DFT results

Task: estimate the HSE06-D3(BJ)//r2SCAN+rVV10 with a ωB97M-V cluster correction result for the reaction O-SiHCl2* + H → O-SiCl2* + H2 (hydrogen abstraction by a radical; following O-H* + SiHCl3 → O-SiHCl2* + HCl; the grafted Si is bonded to one O of the surface) on α-cristobalite SiO2(101) with 4.9 single silanols per nm² (1.63 nm² cell) (remark: not checked against measurements; no other adsorption site was searched).
Answer: adsorption energy before reaction (negative if bound) 0.02 eV

Q: What does HSE06-D3(BJ)//r2SCAN+rVV10 give for the reaction SiHCl3(g) → SiHCl2* + Cl* (dissociative adsorption; SiHCl2 goes to the Ge adatom and Cl to the Ge rest atom) at an adatom and the nearest rest atom (bare Ge and bare Ge) on clean Ge(111)-2x2, adatom model (1.66 nm² cell) (remark: not checked against measurements)?
A: The adsorption energy before reaction (negative if bound) is -0.64 eV and the reaction energy (from the separated reactants to the product) is -1.06 eV.

Q: What does rev-vdW-DF2//r2SCAN+rVV10 give for the reaction RuO4 → RuO3* + O* (dissociative adsorption) on bare Pt(111) (1.07 nm² cell) (remark: not checked against measurements; a structure isn't fully relaxed; its electronic state is in doubt)?
A: The adsorption energy before reaction (negative if bound) is -1.77 eV.

Task: estimate the ωB97M-V//r2SCAN+rVV10 with a CCSD(T) cluster correction result for the reaction SiH3CH3(g) → SiH2CH3* + H* (dissociative adsorption) at the two atoms of one dimer (bare Ge and bare Ge) on otherwise H-saturated Si(001)(2×1) (2.36 nm² cell) (remark: not checked against measurements).
Answer: adsorption energy before reaction (negative if bound) -0.45 eV and reaction energy (from the separated reactants to the product) -1.97 eV

Q: What does r2SCAN+rVV10 give for the reaction Hf(NEtMe)4 → Hf(NEtMe)3* + NEtMe* (dissociative adsorption) on bare Si(100) showing the p(2×2) buckled-dimer structure (1.18 nm² cell) (remark: not checked against measurements)?
A: The adsorption energy before reaction (negative if bound) is -4.19 eV and the reaction energy (from the separated reactants to the product, at the best site found) is -4.13 eV.

Task: estimate the RPBE//r2SCAN+rVV10 result for the reaction SiH4(g) → SiH3* + H* (dissociative adsorption) at two neighbouring atoms of a step's edge (bare C and bare C) on stepped (0001) surface of 4H-SiC (bilayer step height), all other surface sites capped by H (2.62 nm² cell) (remark: not checked against measurements).
Answer: adsorption energy before reaction (negative if bound) 0.11 eV and reaction energy (from the separated reactants to the product) -3.08 eV

Task: estimate the r2SCAN+rVV10 result for the reaction N-GaEt2* + NH3 → N-GaEt(NH2)* + C2H6 (co-reactant's ligand exchange; following N-H* + GaEt3 → N-GaEt2* + C2H6; the grafted Ga is bonded to one N and one NH2 of the surface) on β-phase Si$_3$N$_4$(0001) with surface group densities of 6.0 nm⁻² (NH$_2$) and 6.0 nm⁻² (NH) (1.50 nm² cell) (remark: not checked against measurements).
Answer: adsorption energy before reaction (negative if bound) -0.44 eV, reaction energy (from the separated reactants to the separated products) -0.70 eV, reaction energy (from the separated reactants to the separated products, at the best site found) -0.82 eV, reaction energy (from the separated reactants to the adsorbed products, before desorption) -0.92 eV and desorption energy of the gaseous product 0.22 eV

Q: What does r2SCAN+rVV10 give for the etch step CCl4(g) → CCl3 (near the surface, with no covalent bond to it) + Cl (on 3 Mo) (CCl4 breaking its C-Cl bond) on monolayer MoS2, with one top S in 16 missing (1.40 nm² cell) (remark: not checked against measurements)?
A: The adsorption energy before reaction (negative if bound) is -0.40 eV.

Q: What does r2SCAN+rVV10 give for the ligand transfer F* + Hacac → acac* + HF, which hands acac to a top Al atom (originally bonded to 2 O and 2 F) on a-Al$_2$O$_3$ with an areal fluorine density of 7.2×10¹⁴ cm⁻² (1.11 nm² cell) (remark: not checked against measurements; one patch of a glass that a learned potential made; the surface is metastable, as it has a lower form)?
A: The adsorption energy before reaction (negative if bound) is -1.75 eV, the reaction energy (from the separated reactants to the separated products) is -0.52 eV, the reaction energy (from the separated reactants to the adsorbed products, before desorption) is -0.54 eV, the desorption energy of the gaseous product is 0.02 eV and the reaction energy (from the separated reactants to the separated products, in the surface's lowest form found) is -0.71 eV.

Q: What does RPBE//r2SCAN+rVV10 give for the ligand transfer F* + Si(CH3)4 → CH3* + SiF(CH3)3, which hands CH3 to a top Ca atom (originally bonded to 7 F) on CaF$_2$(111) facet (1.52 nm² cell) (remark: not checked against measurements)?
A: The adsorption energy before reaction (negative if bound) is 0.23 eV, the reaction energy (from the separated reactants to the separated products) is 1.64 eV, the reaction energy (from the separated reactants to the adsorbed products, before desorption) is 2.03 eV and the desorption energy of the gaseous product is -0.40 eV.

Q: What does r2SCAN+rVV10 give for the reaction Si2H6(g) → Si2H5* + H* (dissociative adsorption) at the two atoms of one dimer (bare Si and bare Si) on clean Si(001)-2×1, with one As atom in the nearest like top site that isn't bonded to the site (2.36 nm² cell) (remark: not checked against measurements)?
A: The adsorption energy before reaction (negative if bound) is -0.60 eV and the reaction energy (from the separated reactants to the product) is -2.61 eV.

Q: What does ωB97M-V//r2SCAN+rVV10 give for the ligand transfer F* + B(CH3)3 → CH3* + BF(CH3)2, which hands CH3 to a top Hf atom (originally bonded to 6 F) on HfF$_4$(100) facet (1.52 nm² cell) (remark: not checked against measurements)?
A: The adsorption energy before reaction (negative if bound) is -0.40 eV, the reaction energy (from the separated reactants to the separated products) is 0.65 eV, the reaction energy (from the separated reactants to the adsorbed products, before desorption) is -0.20 eV and the desorption energy of the gaseous product is 0.85 eV.

Task: estimate the RPBE//r2SCAN+rVV10 result for the etch step CH3Cl(g) → CH3 (on 1 Al and 1 N) + Cl (on 1 Al) (CH3Cl breaking its C-Cl bond) on adsorbate-free AlN(10-10) (0.93 nm² cell) (remark: not checked against measurements).
Answer: adsorption energy before reaction (negative if bound) -0.39 eV and reaction energy (from the separated reactants to the product) -1.83 eV

Q: What does ωB97M-V//r2SCAN+rVV10 with a CCSD(T) cluster correction give for the reaction Si3H8(g) + H* → SiH3* + Si2H6(g) (exchange with a surface group; the molecule's Si atom gives one of its own H atoms to the leaving group, and takes the surface's) at a surface Si atom on H-terminated Si$_{0.75}$Ge$_{0.25}$(001)-(2×1), pseudomorphically strained to Si (−1.0%) (2.36 nm² cell) (remark: not checked against measurements; one random arrangement of the alloy)?
A: The adsorption energy before reaction (negative if bound) is -0.59 eV, the reaction energy (from the separated reactants to the separated products) is -0.28 eV, the reaction energy (from the separated reactants to the adsorbed products, before desorption) is -0.62 eV and the desorption energy of the gaseous product is 0.34 eV.

Q: What does HSE06-D3(BJ)//r2SCAN+rVV10 give for the etch step *In + *PH2 + HF(g) → *In-F + PH3(g) (HF turning PH2 into PH3; once the site has reacted with 1 HF) on InP(100)-(2×2), ending in P dimers with one H each (1.39 nm² cell) (remark: not checked against measurements)?
A: The adsorption energy before reaction (negative if bound) is -0.50 eV.

Task: estimate the ωB97M-V//r2SCAN+rVV10 result for the etch step *Hf + *OH + HBr(g) → *Hf-Br + H2O(g) (HBr turning OH into H2O) on hydroxylated monoclinic HfO$_2$(001), with 7.6 bridging OH per nm² (1.06 nm² cell) (remark: not checked against measurements).
Answer: adsorption energy before reaction (negative if bound) -0.38 eV and reaction energy (from the separated reactants to the separated products) 0.11 eV

Task: estimate the r2SCAN+rVV10 result for the reaction SiMe3(NMe2) → SiMe3* + NMe2* (dissociative adsorption) on bare (101) surface of anatase TiO$_2$ (1.16 nm² cell) (remark: not checked against measurements).
Answer: adsorption energy before reaction (negative if bound) -1.25 eV and reaction energy (from the separated reactants to the product) -1.32 eV

Task: estimate the rev-vdW-DF2//r2SCAN+rVV10 result for the reaction O-H* + MoO2Cl2 → O-MoO2Cl* + HCl (first ligand exchange) on hydroxylated bixbyite Y2O3(111), with 3.1 bridging OH per nm² (1.94 nm² cell) (remark: not checked against measurements).
Answer: adsorption energy before reaction (negative if bound) -2.60 eV, reaction energy (from the separated reactants to the separated products) -0.96 eV, reaction energy (from the separated reactants to the separated products, at the best site found) -1.24 eV, reaction energy (from the separated reactants to the adsorbed products, before desorption) -1.35 eV and desorption energy of the gaseous product 0.39 eV

Task: estimate the HSE06-D3(BJ)//r2SCAN+rVV10 with a ωB97M-V cluster correction result for the reaction Ge2H6(g) → GeH3* + GeH3* (dissociative adsorption; GeH3 goes to the Si atom and GeH3 to the P atom) at the two atoms of one dimer (bare Si and bare P) on otherwise H-saturated Si(001)(2×1) (2.36 nm² cell) (remark: not checked against measurements).
Answer: adsorption energy before reaction (negative if bound) -0.57 eV

Task: estimate the rev-vdW-DF2//r2SCAN+rVV10 result for the etch step *In + *OH + HCl(g) → *In-Cl + H2O(g) (HCl turning OH into H2O, with its Cl going to In) on amorphous InGaZnO$_4$ with an OH coverage of 6.9 nm⁻² (1.16 nm² cell) (remark: not checked against measurements; one patch of a glass that a learned potential made; the surface is metastable, as it has a lower form).
Answer: adsorption energy before reaction (negative if bound) -0.43 eV, reaction energy (from the separated reactants to the separated products) -0.97 eV, reaction energy (from the separated reactants to the adsorbed products, before desorption) -1.42 eV and desorption energy of the gaseous product 0.45 eV

Task: estimate the HSE06-D3(BJ)//r2SCAN+rVV10 result for the ligand transfer Cl* + HCOOH → HCOO* + HCl, which hands HCOO to a top Mg atom (originally bonded to 5 Cl) on MgCl$_2$(10-14) facet (1.56 nm² cell) (remark: not checked against measurements).
Answer: adsorption energy before reaction (negative if bound) -1.03 eV, reaction energy (from the separated reactants to the separated products) 0.07 eV, reaction energy (from the separated reactants to the adsorbed products, before desorption) -0.25 eV, desorption energy of the gaseous product 0.32 eV and reaction energy (from the separated reactants to the separated products, in the surface's lowest form found) -0.07 eV

Task: estimate the rev-vdW-DF2//r2SCAN+rVV10 result for the reaction HfCl4 → HfCl3* + Cl* (dissociative adsorption) on bare Cu2O(111) (1.24 nm² cell) (remark: not checked against measurements; the reference surface relaxed to a lower form).
Answer: adsorption energy before reaction (negative if bound) -2.70 eV and reaction energy (from the separated reactants to the product) -2.73 eV